At the r2SCAN+SOC level, the (100) surface of Mo$_{3}$Zr$_{2}$Ge$_{4}$ in P2$_{1}$/c, no. 14 (12.8-Å-thick slab) shows a density of states within about 0.2 eV of the Fermi energy of 0.634 states/eV per atom.